Relaxed structures from a DFT study of these cases:
- a 2-atom Bi cluster on bare β-Si3N4(0001)
- a single Bi adatom on bare β-Si3N4(0001)
- a 3-atom Bi cluster on bare β-Si3N4(0001)
- a 4-atom Bi cluster on bare β-Si3N4(0001)
- a 5-atom Bi cluster on bare β-Si3N4(0001)
- a 6-atom Bi cluster on bare β-Si3N4(0001)

They can include metastable forms and reference structures, such as a clean host or a free molecule. Learned potentials proposed many of the starting structures, and made any amorphous part.

A slab (Bi3H18N60Si45, net moment 1 μB), relaxed in PBEsol with the first 60 atoms held:
126
Lattice="13.1581 0 0 -6.5791 11.3953 0 0 0 25.8" pbc="T T F"
H 10.907 0.976 2
H 6.859 1.36 2
H 1.971 1.461 2
H 4.328 4.775 2
H 0.28 5.159 2
H 8.55 5.26 2
H -2.251 8.573 2
H 6.859 8.957 2
H 1.971 9.058 2
H 4.547 1.866 2.36
H -0.658 2.726 2.36
H 9.269 3.005 2.36
H -2.032 5.664 2.36
H 5.922 6.525 2.36
H 2.69 6.803 2.36
H 4.547 9.463 2.36
H -0.657 10.323 2.36
H -3.889 10.601 2.36
N 8.772 0 3.197
Si 10.487 0.212 3.197
Si 7.731 1.379 3.197
Si 1.52 2.207 3.197
N -0.204 2.392 3.197
N 4.609 2.426 3.197
N 8.752 2.779 3.197
N 2.193 3.798 3.197
Si 3.908 4.011 3.197
Si 1.152 5.177 3.197
Si 8.099 6.006 3.197
N -1.97 6.225 3.197
N 6.376 6.19 3.197
N 2.173 6.577 3.197
N -4.386 7.597 3.197
Si -2.672 7.809 3.197
Si 7.731 8.975 3.197
Si 1.52 9.804 3.197
N -0.204 9.989 3.197
N 4.609 10.023 3.197
N -4.406 10.375 3.197
N 4.386 0 4.649
N 10.985 1.02 4.649
N 1.97 1.372 4.649
N 6.782 1.406 4.649
Si 5.059 1.591 4.649
Si -1.152 2.42 4.649
Si 9.251 3.586 4.649
N -2.193 3.798 4.649
N 4.406 4.818 4.649
N 0.203 5.205 4.649
N 8.549 5.171 4.649
Si -1.52 5.39 4.649
Si 5.427 6.218 4.649
Si 2.672 7.384 4.649
N 4.386 7.597 4.649
N -2.173 8.617 4.649
N 1.97 8.969 4.649
N 6.782 9.003 4.649
Si 5.059 9.188 4.649
Si -1.152 10.017 4.649
Si -3.908 11.183 4.649
N 8.78 0 6.13
Si 10.503 0.19 6.078
Si 7.74 1.392 6.08
Si 1.49 2.201 6.084
N -0.234 2.357 6.122
N 4.65 2.42 6.119
N 8.726 2.818 6.116
N 2.182 3.792 6.139
Si 3.911 3.991 6.077
Si 1.148 5.195 6.113
Si 8.079 6.01 6.076
N -1.955 6.215 6.11
N 6.353 6.152 6.114
N 2.172 6.595 6.107
N -4.39 7.606 6.129
Si -2.66 7.799 6.104
Si 7.747 9.008 6.079
Si 1.504 9.798 6.106
N -0.222 9.969 6.122
N 4.656 10.017 6.12
N -4.415 10.426 6.127
N 4.303 4.855 7.541
N 8.616 5.239 7.547
N 2.019 9.007 7.548
N 4.392 0.003 7.635
N 10.915 1.022 7.558
N 6.803 1.295 7.556
N 2.013 1.439 7.568
Si -1.166 2.402 7.645
Si 9.232 3.596 7.641
N 10.954 3.78 7.59
N 0.215 5.198 7.575
Si -1.532 5.362 7.586
Si 5.428 6.196 7.639
Si 2.709 7.404 7.564
N 4.415 7.601 7.595
N -2.228 8.618 7.562
N 6.817 8.943 7.554
Si 5.088 9.19 7.639
Si -1.164 10.006 7.61
Si 5.073 1.599 7.651
Si -3.91 11.206 7.66
Si 7.986 1.422 8.773
Si 1.336 2.406 8.803
Si 3.814 3.792 8.777
Si 7.922 6.189 8.777
Si -5.198 9.055 8.806
Si 3.851 11.364 8.8
N -2.035 6.193 8.999
N 2.217 6.603 9
Si -2.631 7.794 9.044
N -0.186 9.875 9.037
N -0.256 2.415 9.071
N 4.619 2.422 9.053
N 8.756 2.81 9.055
Si 1.119 5.304 9.071
N 6.334 6.162 9.06
Si 1.518 9.708 9.072
N 4.646 9.983 9.071
N -4.38 10.418 9.081
N 2.167 3.84 9.298
N 8.759 7.606 9.291
N 2.195 11.374 9.286
Bi -0.818 5.894 10.838
Bi 2.476 7.889 10.775
Bi -1.137 9.039 10.863

A slab (Bi3H18N60Si45, net moment 1 μB), relaxed in rev-vdW-DF2 with the first 60 atoms held:
126
Lattice="13.1581 0 0 -6.5791 11.3953 0 0 0 25.8" pbc="T T F"
H 10.907 0.976 2
H 6.859 1.36 2
H 1.971 1.461 2
H 4.328 4.775 2
H 0.28 5.159 2
H 8.55 5.26 2
H -2.251 8.573 2
H 6.859 8.957 2
H 1.971 9.058 2
H 4.547 1.866 2.36
H -0.658 2.726 2.36
H 9.269 3.005 2.36
H -2.032 5.664 2.36
H 5.922 6.525 2.36
H 2.69 6.803 2.36
H 4.547 9.463 2.36
H -0.657 10.323 2.36
H -3.889 10.601 2.36
N 8.772 0 3.197
Si 10.487 0.212 3.197
Si 7.731 1.379 3.197
Si 1.52 2.207 3.197
N -0.204 2.392 3.197
N 4.609 2.426 3.197
N 8.752 2.779 3.197
N 2.193 3.798 3.197
Si 3.908 4.011 3.197
Si 1.152 5.177 3.197
Si 8.099 6.006 3.197
N -1.97 6.225 3.197
N 6.376 6.19 3.197
N 2.173 6.577 3.197
N -4.386 7.597 3.197
Si -2.672 7.809 3.197
Si 7.731 8.975 3.197
Si 1.52 9.804 3.197
N -0.204 9.989 3.197
N 4.609 10.023 3.197
N -4.406 10.375 3.197
N 4.386 0 4.649
N 10.985 1.02 4.649
N 1.97 1.372 4.649
N 6.782 1.406 4.649
Si 5.059 1.591 4.649
Si -1.152 2.42 4.649
Si 9.251 3.586 4.649
N -2.193 3.798 4.649
N 4.406 4.818 4.649
N 0.203 5.205 4.649
N 8.549 5.171 4.649
Si -1.52 5.39 4.649
Si 5.427 6.218 4.649
Si 2.672 7.384 4.649
N 4.386 7.597 4.649
N -2.173 8.617 4.649
N 1.97 8.969 4.649
N 6.782 9.003 4.649
Si 5.059 9.188 4.649
Si -1.152 10.017 4.649
Si -3.908 11.183 4.649
N 8.78 0 6.131
Si 10.505 0.189 6.084
Si 7.741 1.394 6.085
Si 1.488 2.199 6.09
N -0.237 2.359 6.128
N 4.65 2.417 6.126
N 8.729 2.819 6.123
N 2.181 3.792 6.14
Si 3.912 3.989 6.083
Si 1.146 5.196 6.119
Si 8.077 6.01 6.082
N -1.954 6.214 6.115
N 6.35 6.153 6.121
N 2.172 6.596 6.112
N -4.391 7.607 6.13
Si -2.659 7.799 6.109
Si 7.746 9.01 6.085
Si 1.504 9.797 6.113
N -0.224 9.967 6.128
N 4.655 10.014 6.125
N -4.413 10.427 6.133
N 4.394 0.001 7.645
N 10.914 1.019 7.569
N 6.811 1.299 7.569
N 2.011 1.441 7.58
N 10.954 3.783 7.6
N 4.303 4.845 7.554
N 0.219 5.2 7.59
N 8.607 5.243 7.561
Si -1.528 5.365 7.599
Si 5.421 6.191 7.649
Si 2.703 7.404 7.575
N 4.412 7.601 7.604
N -2.233 8.617 7.574
N 6.819 8.945 7.565
N 2.021 9.011 7.561
Si 5.091 9.188 7.648
Si -1.163 10 7.623
Si 5.08 1.596 7.662
Si -1.17 2.401 7.655
Si 9.23 3.604 7.652
Si -3.91 11.21 7.669
Si 7.975 1.43 8.809
Si 1.339 2.388 8.838
Si 3.828 3.796 8.812
Si 7.916 6.175 8.812
Si -5.218 9.063 8.84
Si 3.864 11.377 8.833
N -2.034 6.192 9.017
N 2.222 6.603 9.019
N -0.259 2.416 9.086
N 4.626 2.415 9.071
N 8.758 2.817 9.073
Si 1.121 5.304 9.092
N 6.323 6.16 9.078
Si -2.636 7.793 9.06
Si 1.516 9.706 9.092
N -0.19 9.871 9.058
N 4.649 9.982 9.085
N -4.379 10.42 9.096
N 2.171 3.832 9.315
N 8.747 7.606 9.305
N 2.199 11.379 9.301
Bi 2.535 7.898 10.803
Bi -0.825 5.87 10.88
Bi -1.174 9.062 10.902

A slab (Bi3H18N60Si45, net moment 1 μB), relaxed in PBEsol with the first 60 atoms held:
126
Lattice="13.1581 0 0 -6.5791 11.3953 0 0 0 25.8" pbc="T T F"
H 10.907 0.976 2
H 6.859 1.36 2
H 1.971 1.461 2
H 4.328 4.775 2
H 0.28 5.159 2
H 8.55 5.26 2
H -2.251 8.573 2
H 6.859 8.957 2
H 1.971 9.058 2
H 4.547 1.866 2.36
H -0.658 2.726 2.36
H 9.269 3.005 2.36
H -2.032 5.664 2.36
H 5.922 6.525 2.36
H 2.69 6.803 2.36
H 4.547 9.463 2.36
H -0.657 10.323 2.36
H -3.889 10.601 2.36
N 8.772 0 3.197
Si 10.487 0.212 3.197
Si 7.731 1.379 3.197
Si 1.52 2.207 3.197
N -0.204 2.392 3.197
N 4.609 2.426 3.197
N 8.752 2.779 3.197
N 2.193 3.798 3.197
Si 3.908 4.011 3.197
Si 1.152 5.177 3.197
Si 8.099 6.006 3.197
N -1.97 6.225 3.197
N 6.376 6.19 3.197
N 2.173 6.577 3.197
N -4.386 7.597 3.197
Si -2.672 7.809 3.197
Si 7.731 8.975 3.197
Si 1.52 9.804 3.197
N -0.204 9.989 3.197
N 4.609 10.023 3.197
N -4.406 10.375 3.197
N 4.386 0 4.649
N 10.985 1.02 4.649
N 1.97 1.372 4.649
N 6.782 1.406 4.649
Si 5.059 1.591 4.649
Si -1.152 2.42 4.649
Si 9.251 3.586 4.649
N -2.193 3.798 4.649
N 4.406 4.818 4.649
N 0.203 5.205 4.649
N 8.549 5.171 4.649
Si -1.52 5.39 4.649
Si 5.427 6.218 4.649
Si 2.672 7.384 4.649
N 4.386 7.597 4.649
N -2.173 8.617 4.649
N 1.97 8.969 4.649
N 6.782 9.003 4.649
Si 5.059 9.188 4.649
Si -1.152 10.017 4.649
Si -3.908 11.183 4.649
N 8.776 0.003 6.098
Si 10.5 0.189 6.096
Si 7.75 1.387 6.066
Si 1.509 2.209 6.077
N -0.211 2.389 6.104
N 4.63 2.417 6.112
N 8.747 2.817 6.131
N 2.199 3.802 6.149
Si 3.928 3.993 6.083
Si 1.165 5.198 6.077
Si 8.071 6.001 6.084
N -1.935 6.211 6.125
N 6.347 6.159 6.124
N 2.181 6.591 6.106
Si -2.655 7.796 6.089
Si 7.733 9.005 6.089
Si 1.497 9.797 6.11
N -0.228 9.968 6.114
N 4.65 10.009 6.125
N -4.42 10.415 6.121
N 8.765 7.596 6.154
N 10.988 1.007 7.527
N 2.042 1.427 7.545
N 6.787 1.408 7.518
N 2.02 8.995 7.534
Si 5.056 1.585 7.635
Si -1.139 2.396 7.609
Si 9.26 3.594 7.639
N -2.187 3.789 7.649
N 4.348 4.834 7.559
N 0.229 5.135 7.556
N 8.596 5.214 7.569
Si 2.663 7.404 7.612
N 4.392 7.601 7.644
N -2.249 8.648 7.551
N 6.792 8.952 7.573
Si 5.041 9.2 7.647
Si -3.881 11.189 7.644
N -2.172 11.386 7.608
Si -1.505 5.391 7.654
Si 5.425 6.215 7.655
Si -1.101 10.007 7.678
Si 7.912 1.371 8.762
Si 1.383 2.356 8.799
Si 3.889 3.78 8.812
Si 1.389 5.243 8.794
Si 7.933 6.189 8.802
Si -2.674 7.609 8.82
Si -5.193 9.079 8.803
Si 10.532 0.24 9.027
N -0.21 2.431 9.039
N 2.24 6.584 9.046
Si 1.456 9.752 9.033
N 4.63 2.377 9.071
N 8.754 2.772 9.098
N -1.959 6.185 9.076
N 6.346 6.205 9.076
N -0.194 9.899 9.063
N 4.61 10.055 9.087
N -4.388 10.444 9.076
N 2.184 11.384 9.071
N 2.216 3.796 9.309
N -4.366 7.621 9.295
Bi 10.493 2.264 10.699
Bi 3.447 8.944 10.711
Bi 9.355 0.014 12.399

A slab (Bi3H18N60Si45, net moment 1 μB), relaxed in rev-vdW-DF2 with the first 60 atoms held:
126
Lattice="13.1581 0 0 -6.5791 11.3953 0 0 0 25.8" pbc="T T F"
H 10.907 0.976 2
H 6.859 1.36 2
H 1.971 1.461 2
H 4.328 4.775 2
H 0.28 5.159 2
H 8.55 5.26 2
H -2.251 8.573 2
H 6.859 8.957 2
H 1.971 9.058 2
H 4.547 1.866 2.36
H -0.658 2.726 2.36
H 9.269 3.005 2.36
H -2.032 5.664 2.36
H 5.922 6.525 2.36
H 2.69 6.803 2.36
H 4.547 9.463 2.36
H -0.657 10.323 2.36
H -3.889 10.601 2.36
N 8.772 0 3.197
Si 10.487 0.212 3.197
Si 7.731 1.379 3.197
Si 1.52 2.207 3.197
N -0.204 2.392 3.197
N 4.609 2.426 3.197
N 8.752 2.779 3.197
N 2.193 3.798 3.197
Si 3.908 4.011 3.197
Si 1.152 5.177 3.197
Si 8.099 6.006 3.197
N -1.97 6.225 3.197
N 6.376 6.19 3.197
N 2.173 6.577 3.197
N -4.386 7.597 3.197
Si -2.672 7.809 3.197
Si 7.731 8.975 3.197
Si 1.52 9.804 3.197
N -0.204 9.989 3.197
N 4.609 10.023 3.197
N -4.406 10.375 3.197
N 4.386 0 4.649
N 10.985 1.02 4.649
N 1.97 1.372 4.649
N 6.782 1.406 4.649
Si 5.059 1.591 4.649
Si -1.152 2.42 4.649
Si 9.251 3.586 4.649
N -2.193 3.798 4.649
N 4.406 4.818 4.649
N 0.203 5.205 4.649
N 8.549 5.171 4.649
Si -1.52 5.39 4.649
Si 5.427 6.218 4.649
Si 2.672 7.384 4.649
N 4.386 7.597 4.649
N -2.173 8.617 4.649
N 1.97 8.969 4.649
N 6.782 9.003 4.649
Si 5.059 9.188 4.649
Si -1.152 10.017 4.649
Si -3.908 11.183 4.649
N 8.776 0.002 6.107
Si 10.502 0.189 6.103
Si 7.749 1.388 6.073
Si 1.509 2.208 6.082
N -0.212 2.389 6.108
N 4.632 2.415 6.118
N 8.748 2.818 6.136
N 2.199 3.802 6.148
Si 3.929 3.993 6.089
Si 1.164 5.199 6.083
Si 8.07 6.001 6.09
N -1.935 6.21 6.131
N 6.345 6.16 6.13
N 2.181 6.593 6.111
Si -2.655 7.795 6.095
Si 7.732 9.007 6.096
Si 1.496 9.794 6.117
N -0.231 9.968 6.121
N 4.65 10.008 6.132
N -4.42 10.416 6.127
N 8.764 7.596 6.153
N 10.985 1.006 7.54
N 6.79 1.406 7.53
N 2.038 1.429 7.555
Si 5.06 1.585 7.644
Si -1.14 2.395 7.615
Si 9.255 3.598 7.649
N 4.35 4.827 7.572
N 0.232 5.137 7.566
N 8.589 5.217 7.582
Si 2.658 7.406 7.621
N -2.25 8.641 7.564
N 2.013 8.997 7.55
N 6.795 8.957 7.586
N -2.174 11.386 7.616
N 10.969 3.789 7.656
Si -1.502 5.39 7.664
Si 5.421 6.212 7.665
N 4.39 7.602 7.653
Si 5.044 9.201 7.66
Si -1.106 10.002 7.689
Si -3.884 11.193 7.654
Si 7.895 1.375 8.796
Si 1.387 2.34 8.832
Si 3.902 3.789 8.847
Si 1.373 5.242 8.828
Si 7.933 6.175 8.838
Si -5.208 9.085 8.839
Si -2.664 7.617 8.854
Si 10.532 0.243 9.047
N -0.208 2.438 9.048
N 4.632 2.374 9.086
N 8.747 2.777 9.114
N -1.96 6.181 9.091
N 6.341 6.209 9.093
N 2.244 6.576 9.056
Si 1.45 9.749 9.058
N -0.202 9.897 9.082
N 4.612 10.056 9.108
N -4.385 10.445 9.091
N 2.179 11.388 9.088
N 2.217 3.792 9.323
N -4.367 7.62 9.309
Bi 10.488 2.271 10.748
Bi 3.448 8.934 10.758
Bi 9.279 0.018 12.461

A slab (Bi4H18N60Si45), relaxed in r2SCAN+rVV10 with the first 60 atoms held:
127
Lattice="13.1581 0 0 -6.5791 11.3953 0 0 0 25.8" pbc="T T F"
H 10.907 0.976 2
H 6.859 1.36 2
H 1.971 1.461 2
H 4.328 4.775 2
H 0.28 5.159 2
H 8.55 5.26 2
H -2.251 8.573 2
H 6.859 8.957 2
H 1.971 9.058 2
H 4.547 1.866 2.36
H -0.658 2.726 2.36
H 9.269 3.005 2.36
H -2.032 5.664 2.36
H 5.922 6.525 2.36
H 2.69 6.803 2.36
H 4.547 9.463 2.36
H -0.657 10.323 2.36
H -3.889 10.601 2.36
N 8.772 0 3.197
Si 10.487 0.212 3.197
Si 7.731 1.379 3.197
Si 1.52 2.207 3.197
N -0.204 2.392 3.197
N 4.609 2.426 3.197
N 8.752 2.779 3.197
N 2.193 3.798 3.197
Si 3.908 4.011 3.197
Si 1.152 5.177 3.197
Si 8.099 6.006 3.197
N -1.97 6.225 3.197
N 6.376 6.19 3.197
N 2.173 6.577 3.197
N -4.386 7.597 3.197
Si -2.672 7.809 3.197
Si 7.731 8.975 3.197
Si 1.52 9.804 3.197
N -0.204 9.989 3.197
N 4.609 10.023 3.197
N -4.406 10.375 3.197
N 4.386 0 4.649
N 10.985 1.02 4.649
N 1.97 1.372 4.649
N 6.782 1.406 4.649
Si 5.059 1.591 4.649
Si -1.152 2.42 4.649
Si 9.251 3.586 4.649
N -2.193 3.798 4.649
N 4.406 4.818 4.649
N 0.203 5.205 4.649
N 8.549 5.171 4.649
Si -1.52 5.39 4.649
Si 5.427 6.218 4.649
Si 2.672 7.384 4.649
N 4.386 7.597 4.649
N -2.173 8.617 4.649
N 1.97 8.969 4.649
N 6.782 9.003 4.649
Si 5.059 9.188 4.649
Si -1.152 10.017 4.649
Si -3.908 11.183 4.649
N 8.76 0.005 6.118
Si 10.487 0.199 6.095
Si 7.739 1.403 6.073
Si 1.511 2.202 6.099
N -0.217 2.374 6.094
N 4.652 2.418 6.109
N 8.731 2.824 6.114
N 2.2 3.79 6.12
Si 3.918 3.989 6.075
Si 1.172 5.199 6.106
Si 8.053 6.006 6.07
N -1.958 6.224 6.1
N 6.334 6.167 6.125
N 2.162 6.62 6.116
N 8.758 7.593 6.131
Si -2.681 7.794 6.056
Si 7.728 8.998 6.098
Si 1.505 9.798 6.078
N -0.224 9.939 6.111
N 4.634 10.023 6.116
N -4.394 10.38 6.099
N 10.895 1.061 7.528
N 6.809 1.346 7.548
N 2.004 1.376 7.536
Si -1.177 2.418 7.541
N 4.316 4.832 7.545
N 0.213 5.118 7.534
N 8.593 5.24 7.546
Si -1.475 5.359 7.543
N -2.249 8.617 7.535
Si 5.073 1.596 7.633
Si 9.226 3.609 7.629
N 10.949 3.806 7.605
Si 5.377 6.209 7.649
N 2.06 9.047 7.553
N 6.798 8.969 7.554
Si 5.059 9.196 7.61
Si -1.14 9.997 7.633
Si -3.863 11.185 7.563
N -2.161 11.388 7.586
Si 2.635 7.366 7.676
N 4.369 7.618 7.652
Si 7.943 1.468 8.794
Si 3.774 3.783 8.776
Si 7.886 6.141 8.791
Si -2.793 7.605 8.751
Si 1.366 9.991 8.774
N -0.199 2.284 8.922
Si 1.48 2.128 9.018
N 4.591 2.41 9.019
N 8.73 2.847 9.046
Si 1.139 5.237 9.04
N -1.947 6.22 8.982
N 2.104 6.571 9.027
Si 7.718 9.033 9.019
N -0.22 9.954 9.037
N 4.705 10.154 9.023
N -4.322 10.311 8.963
Si 10.549 0.302 9.051
N 6.312 6.183 9.056
N 8.775 0.032 9.263
N 2.142 3.759 9.253
N 8.75 7.564 9.27
Bi 1.915 0.147 10.799
Bi 11.843 2.109 10.779
Bi -1.024 5.282 10.799
Bi 5.908 9.687 10.84

A slab (Bi4H18N60Si45), relaxed in r2SCAN+rVV10 with the first 60 atoms held:
127
Lattice="13.1581 0 0 -6.5791 11.3953 0 0 0 25.8" pbc="T T F"
H 10.907 0.976 2
H 6.859 1.36 2
H 1.971 1.461 2
H 4.328 4.775 2
H 0.28 5.159 2
H 8.55 5.26 2
H -2.251 8.573 2
H 6.859 8.957 2
H 1.971 9.058 2
H 4.547 1.866 2.36
H -0.658 2.726 2.36
H 9.269 3.005 2.36
H -2.032 5.664 2.36
H 5.922 6.525 2.36
H 2.69 6.803 2.36
H 4.547 9.463 2.36
H -0.657 10.323 2.36
H -3.889 10.601 2.36
N 8.772 0 3.197
Si 10.487 0.212 3.197
Si 7.731 1.379 3.197
Si 1.52 2.207 3.197
N -0.204 2.392 3.197
N 4.609 2.426 3.197
N 8.752 2.779 3.197
N 2.193 3.798 3.197
Si 3.908 4.011 3.197
Si 1.152 5.177 3.197
Si 8.099 6.006 3.197
N -1.97 6.225 3.197
N 6.376 6.19 3.197
N 2.173 6.577 3.197
N -4.386 7.597 3.197
Si -2.672 7.809 3.197
Si 7.731 8.975 3.197
Si 1.52 9.804 3.197
N -0.204 9.989 3.197
N 4.609 10.023 3.197
N -4.406 10.375 3.197
N 4.386 0 4.649
N 10.985 1.02 4.649
N 1.97 1.372 4.649
N 6.782 1.406 4.649
Si 5.059 1.591 4.649
Si -1.152 2.42 4.649
Si 9.251 3.586 4.649
N -2.193 3.798 4.649
N 4.406 4.818 4.649
N 0.203 5.205 4.649
N 8.549 5.171 4.649
Si -1.52 5.39 4.649
Si 5.427 6.218 4.649
Si 2.672 7.384 4.649
N 4.386 7.597 4.649
N -2.173 8.617 4.649
N 1.97 8.969 4.649
N 6.782 9.003 4.649
Si 5.059 9.188 4.649
Si -1.152 10.017 4.649
Si -3.908 11.183 4.649
Si 10.494 0.187 6.071
Si 7.737 1.394 6.099
Si 1.494 2.214 6.071
N -0.233 2.358 6.114
N 4.627 2.419 6.104
N 8.75 2.797 6.104
N 2.187 3.807 6.118
Si 3.917 3.998 6.099
Si 1.166 5.206 6.072
Si 8.082 6.004 6.099
N -1.926 6.212 6.117
N 6.36 6.179 6.104
N 2.162 6.621 6.117
N -4.376 7.598 6.118
Si -2.654 7.782 6.072
Si 7.749 8.995 6.071
Si 1.487 9.802 6.072
N -0.236 9.957 6.116
N 4.653 10.015 6.114
N -4.421 10.418 6.114
N 2.188 11.386 6.118
N 10.886 1.038 7.542
N 2.035 1.448 7.542
N 6.808 1.374 7.546
N 4.364 4.812 7.546
N 0.236 5.136 7.546
N 8.564 5.21 7.546
N -2.249 8.623 7.546
N 6.816 8.909 7.542
N 2.013 9.032 7.546
N 4.385 0.005 7.617
Si 5.076 1.587 7.576
Si -1.169 2.397 7.636
Si 9.245 3.603 7.576
N 10.961 3.796 7.616
Si -1.495 5.379 7.636
Si 5.415 6.205 7.576
Si 2.668 7.411 7.636
N 4.39 7.596 7.616
Si 5.088 9.185 7.636
Si -1.173 10.001 7.636
Si -3.92 11.21 7.637
Si 1.346 2.395 8.769
Si 1.386 5.244 8.789
Si -2.73 7.573 8.788
Si -5.178 9.032 8.769
Si 1.344 9.974 8.788
Si 3.832 11.364 8.769
N -0.237 2.374 9.034
N 4.661 2.447 9.011
N 8.709 2.813 9.011
N 6.368 6.136 9.011
N -1.934 6.2 9.042
N 2.177 6.62 9.042
N -0.243 9.97 9.042
N 4.643 10.004 9.034
N -4.406 10.415 9.034
Si 7.685 1.455 9.061
Si 3.996 4.012 9.061
Si 8.055 5.929 9.061
N 8.764 0.006 9.256
N 2.202 3.803 9.256
N 8.771 7.588 9.256
Bi 5.603 1.405 10.743
Bi 9.141 4.15 10.742
Bi 4.994 5.841 10.743
Bi 6.579 3.799 12.309

A slab (Bi4H18N60Si45), relaxed in PBEsol with the first 60 atoms held:
127
Lattice="13.1581 0 0 -6.5791 11.3953 0 0 0 25.8" pbc="T T F"
H 10.907 0.976 2
H 6.859 1.36 2
H 1.971 1.461 2
H 4.328 4.775 2
H 0.28 5.159 2
H 8.55 5.26 2
H -2.251 8.573 2
H 6.859 8.957 2
H 1.971 9.058 2
H 4.547 1.866 2.36
H -0.658 2.726 2.36
H 9.269 3.005 2.36
H -2.032 5.664 2.36
H 5.922 6.525 2.36
H 2.69 6.803 2.36
H 4.547 9.463 2.36
H -0.657 10.323 2.36
H -3.889 10.601 2.36
N 8.772 0 3.197
Si 10.487 0.212 3.197
Si 7.731 1.379 3.197
Si 1.52 2.207 3.197
N -0.204 2.392 3.197
N 4.609 2.426 3.197
N 8.752 2.779 3.197
N 2.193 3.798 3.197
Si 3.908 4.011 3.197
Si 1.152 5.177 3.197
Si 8.099 6.006 3.197
N -1.97 6.225 3.197
N 6.376 6.19 3.197
N 2.173 6.577 3.197
N -4.386 7.597 3.197
Si -2.672 7.809 3.197
Si 7.731 8.975 3.197
Si 1.52 9.804 3.197
N -0.204 9.989 3.197
N 4.609 10.023 3.197
N -4.406 10.375 3.197
N 4.386 0 4.649
N 10.985 1.02 4.649
N 1.97 1.372 4.649
N 6.782 1.406 4.649
Si 5.059 1.591 4.649
Si -1.152 2.42 4.649
Si 9.251 3.586 4.649
N -2.193 3.798 4.649
N 4.406 4.818 4.649
N 0.203 5.205 4.649
N 8.549 5.171 4.649
Si -1.52 5.39 4.649
Si 5.427 6.218 4.649
Si 2.672 7.384 4.649
N 4.386 7.597 4.649
N -2.173 8.617 4.649
N 1.97 8.969 4.649
N 6.782 9.003 4.649
Si 5.059 9.188 4.649
Si -1.152 10.017 4.649
Si -3.908 11.183 4.649
N 8.759 0.005 6.131
Si 10.487 0.205 6.103
Si 7.734 1.402 6.082
Si 1.516 2.199 6.108
N -0.214 2.374 6.098
N 4.652 2.42 6.114
N 8.728 2.825 6.12
N 2.2 3.79 6.132
Si 3.919 3.993 6.082
Si 1.169 5.197 6.113
Si 8.056 6.003 6.079
N -1.96 6.226 6.106
N 6.335 6.167 6.132
N 2.161 6.619 6.12
N 8.757 7.592 6.147
Si -2.682 7.8 6.064
Si 7.721 8.996 6.108
Si 1.51 9.795 6.087
N -0.222 9.937 6.116
N 4.635 10.025 6.121
N -4.394 10.378 6.105
N 10.892 1.07 7.539
N 2.011 1.372 7.547
N 0.209 5.112 7.544
N -2.248 8.626 7.544
N 6.801 1.346 7.56
Si 5.062 1.603 7.645
Si -1.171 2.425 7.552
Si 9.226 3.599 7.642
N 10.947 3.808 7.618
N 4.317 4.839 7.553
N 8.598 5.237 7.557
Si -1.481 5.365 7.556
N 2.071 9.042 7.56
N 6.79 8.968 7.568
Si 5.048 9.2 7.622
Si -1.128 10.002 7.644
Si -3.862 11.175 7.577
N -2.159 11.388 7.596
Si 5.384 6.216 7.659
Si 2.634 7.353 7.687
N 4.367 7.617 7.662
Si 7.946 1.462 8.807
Si 3.762 3.789 8.784
Si 7.885 6.145 8.802
Si -2.803 7.611 8.763
Si 1.374 9.994 8.782
N -0.193 2.282 8.938
Si 1.493 2.121 9.039
N 4.576 2.407 9.044
N -1.95 6.222 9.007
Si 7.704 9.032 9.044
N 4.695 10.155 9.042
N -4.314 10.303 8.988
Si 10.551 0.317 9.073
N 8.74 2.845 9.076
Si 1.127 5.234 9.06
N 6.304 6.194 9.085
N 2.105 6.567 9.052
N -0.218 9.959 9.061
N 8.78 0.031 9.299
N 2.134 3.76 9.286
N 8.744 7.567 9.309
Bi 1.899 0.141 10.817
Bi 11.859 2.106 10.796
Bi -1.03 5.267 10.812
Bi 5.892 9.71 10.858
